Computed values

With r2SCAN, we obtain for Pt2Zn2Ga (space group P-3m1) a phonon-limited resistivity at 300 K of 13.5 μΩ cm.
Calculations on CaScZn4 (space group F-43m) with PBEsol yield a phonon-limited resistivity at 300 K of 19.3 μΩ cm.